Calculated properties

Within PBEsol, tetragonal TiRuRhAl (space group #99) is found to have a single-crystal elastic constant C44 of 104.6 GPa, a polycrystalline Poisson's ratio ν (Hill average) of 0.290, a longitudinal sound speed in the polycrystalline material of 6.585 km/s, a polycrystalline transverse sound velocity of 3.582 km/s and a Debye temperature from elastic constants of 496.9 K.

Within PET-OMAD-S (machine-learned potential), rhombohedral In₅AsSb₄ (space group #160) is found to have a single-crystal elastic constant C44 of 18.02 GPa, a polycrystalline Poisson's ratio ν (Hill average) of 0.294, an empirical-model Hv of 3.108 GPa, a longitudinal sound speed in the polycrystalline material of 3.529 km/s, a polycrystalline transverse sound velocity of 1.907 km/s and a Debye temperature from elastic constants of 196.9 K.

Within PET-OMat-S (machine-learned potential), trigonal SrSc₂HfO₆ (space group #164) is found to have a single-crystal elastic constant C44 of 51.94 GPa, a polycrystalline Poisson's ratio ν (Hill average) of 0.338, a longitudinal sound speed in the polycrystalline material of 6.219 km/s, a polycrystalline transverse sound velocity of 3.079 km/s and a Debye temperature from elastic constants of 428.7 K.

cubic TaRu₂Cu (space group #225) was studied in BEEF-vdW, where its single-crystal elastic constant C44 equals 117.5 GPa, its polycrystalline Poisson's ratio ν (Hill average) equals 0.347, its longitudinal sound speed in the polycrystalline material equals 5.046 km/s, its polycrystalline transverse sound velocity equals 2.441 km/s and its Debye temperature from elastic constants equals 334.0 K.

tetragonal BaHf₂As₂ (space group #139) was studied in PET-MAD-S 1.6 (machine-learned potential), where its single-crystal elastic constant C44 equals 26.81 GPa, its polycrystalline Poisson's ratio ν (Hill average) equals 0.302, its longitudinal sound speed in the polycrystalline material equals 3.409 km/s, its polycrystalline transverse sound velocity equals 1.815 km/s and its Debye temperature from elastic constants equals 205.0 K.

trigonal InGaAl₄Sb₆ (space group #156) was studied in PBEsol, where its single-crystal elastic constant C44 equals 21.44 GPa, its polycrystalline Poisson's ratio ν (Hill average) equals 0.276, its empirical-model Hv equals 4.077 GPa, its longitudinal sound speed in the polycrystalline material equals 4.294 km/s, its polycrystalline transverse sound velocity equals 2.389 km/s and its Debye temperature from elastic constants equals 255.1 K.

Within PET-OMAD-S (machine-learned potential), hexagonal HfZrSnC (space group #187) is found to have a single-crystal elastic constant C44 of 83.20 GPa, a polycrystalline Poisson's ratio ν (Hill average) of 0.245, a longitudinal sound speed in the polycrystalline material of 4.925 km/s, a polycrystalline transverse sound velocity of 2.863 km/s and a Debye temperature from elastic constants of 365.9 K.

Within PET-OMAD-S (machine-learned potential), trigonal magnesium metaphosphate (space group #162) is found to have a single-crystal elastic constant C44 of 71.46 GPa, a polycrystalline Poisson's ratio ν (Hill average) of 0.232, a longitudinal sound speed in the polycrystalline material of 9.226 km/s, a polycrystalline transverse sound velocity of 5.447 km/s and a Debye temperature from elastic constants of 872.5 K.

tetragonal Ti₂Mo₂Pt (space group #139) was studied in PET-OMat-S (machine-learned potential), where its single-crystal elastic constant C44 equals 82.16 GPa, its polycrystalline Poisson's ratio ν (Hill average) equals 0.318, its longitudinal sound speed in the polycrystalline material equals 5.434 km/s, its polycrystalline transverse sound velocity equals 2.807 km/s and its Debye temperature from elastic constants equals 373.1 K.

rhombohedral ZrTi₂TaN₄ (space group #160) was studied in PET-OMAD-S (machine-learned potential), where its single-crystal elastic constant C44 equals 186.5 GPa, its polycrystalline Poisson's ratio ν (Hill average) equals 0.278, its longitudinal sound speed in the polycrystalline material equals 7.208 km/s, its polycrystalline transverse sound velocity equals 3.996 km/s and its Debye temperature from elastic constants equals 611.1 K.

Within PBEsol, cubic TiIrCuAl (space group #216) is found to have a single-crystal elastic constant C44 of 108.3 GPa, an intraband plasma frequency ωp (isotropic average) of 3.795 eV, a direction-averaged resistivity scaling figure of merit (ρ0λ) of 10.53 10⁻¹⁶ Ω m² and a polycrystalline Poisson's ratio ν (Hill average) of 0.366.

hexagonal HfTiAg₄Al₂ (space group #187) was studied in PET-OMat-S (machine-learned potential), where its single-crystal elastic constant C44 equals 43.37 GPa, its polycrystalline Poisson's ratio ν (Hill average) equals 0.327, its longitudinal sound speed in the polycrystalline material equals 4.496 km/s, its polycrystalline transverse sound velocity equals 2.280 km/s and its Debye temperature from elastic constants equals 290.0 K.

hexagonal Ta₃Nb₂N₅ (space group #187) was studied in SevenNet-0 (machine-learned potential), where its single-crystal elastic constant C44 equals 144.0 GPa, its polycrystalline Poisson's ratio ν (Hill average) equals 0.301, its longitudinal sound speed in the polycrystalline material equals 6.669 km/s, its polycrystalline transverse sound velocity equals 3.557 km/s and its Debye temperature from elastic constants equals 531.8 K.

hexagonal HfTiAsP (space group #187) was studied in MACE-MPA-0 (machine-learned potential), where its single-crystal elastic constant C44 equals 122.3 GPa, its polycrystalline Poisson's ratio ν (Hill average) equals 0.230, its longitudinal sound speed in the polycrystalline material equals 5.616 km/s, its polycrystalline transverse sound velocity equals 3.324 km/s and its Debye temperature from elastic constants equals 420.6 K.

Within PET-OMAD-S (machine-learned potential), hexagonal NbRuGe (space group #187) is found to have a single-crystal elastic constant C44 of 55.76 GPa, a polycrystalline Poisson's ratio ν (Hill average) of 0.338, a longitudinal sound speed in the polycrystalline material of 5.614 km/s, a polycrystalline transverse sound velocity of 2.780 km/s and a Debye temperature from elastic constants of 376.1 K.

tetragonal NiAu₄Ag (space group #123) was studied in EAM (force field), where its single-crystal elastic constant C44 equals 50.77 GPa, its polycrystalline Poisson's ratio ν (Hill average) equals 0.393, its longitudinal sound speed in the polycrystalline material equals 3.387 km/s, its polycrystalline transverse sound velocity equals 1.420 km/s and its Debye temperature from elastic constants equals 190.0 K.

rhombohedral Hf₂CS (space group #166) was studied in PET-MAD-S 1.6 (machine-learned potential), where its single-crystal elastic constant C44 equals 117.9 GPa, its polycrystalline Poisson's ratio ν (Hill average) equals 0.217, its longitudinal sound speed in the polycrystalline material equals 5.392 km/s, its polycrystalline transverse sound velocity equals 3.243 km/s and its Debye temperature from elastic constants equals 432.8 K.

Within PET-OMAD-S (machine-learned potential), PdCuMg2 (space group P4/mmm) is found to have a single-crystal elastic constant C44 of 60.57 GPa, a polycrystalline Poisson's ratio ν (Hill average) of 0.340, a longitudinal sound speed in the polycrystalline material of 4.594 km/s, a polycrystalline transverse sound velocity of 2.262 km/s and a Debye temperature from elastic constants of 303.9 K.

Within PET-OMAD-S+D3(BJ) (machine-learned potential), Ga5PAs4 (space group I-4m2) is found to have a single-crystal elastic constant C44 of 51.59 GPa, a polycrystalline Poisson's ratio ν (Hill average) of 0.274, an empirical-model Hv of 5.867 GPa, a longitudinal sound speed in the polycrystalline material of 4.875 km/s, a polycrystalline transverse sound velocity of 2.720 km/s and a Debye temperature from elastic constants of 324.4 K.

Within rev-vdW-DF2, hexagonal Ba₂PdAuP₂ (space group #187) is found to have a single-crystal elastic constant C44 of 32.57 GPa, a polycrystalline Poisson's ratio ν (Hill average) of 0.272, a longitudinal sound speed in the polycrystalline material of 4.033 km/s, a polycrystalline transverse sound velocity of 2.259 km/s and a Debye temperature from elastic constants of 254.7 K.

rhombohedral RbInO₂ (space group #166) was studied in SevenNet-0 (machine-learned potential), where its single-crystal elastic constant C44 equals 28.73 GPa, its polycrystalline Poisson's ratio ν (Hill average) equals 0.296, its longitudinal sound speed in the polycrystalline material equals 4.740 km/s, its polycrystalline transverse sound velocity equals 2.552 km/s and its Debye temperature from elastic constants equals 335.1 K.

Within PET-MAD-S 1.6 (machine-learned potential), Ga2Al2PBi3 (space group R3m) is found to have a single-crystal elastic constant C44 of 24.12 GPa, a polycrystalline Poisson's ratio ν (Hill average) of 0.270, a longitudinal sound speed in the polycrystalline material of 3.682 km/s, a polycrystalline transverse sound velocity of 2.066 km/s and a Debye temperature from elastic constants of 222.1 K.

Sn2PAs (space group R3m) was studied in PBEsol, where its single-crystal elastic constant C44 equals -3.83 GPa.

Within PBEsol, CuGa3As2Se2 (space group P-4m2) is found to have a single-crystal elastic constant C44 of 45.26 GPa, a polycrystalline Poisson's ratio ν (Hill average) of 0.284, a longitudinal sound speed in the polycrystalline material of 4.597 km/s, a polycrystalline transverse sound velocity of 2.525 km/s and a Debye temperature from elastic constants of 298.6 K.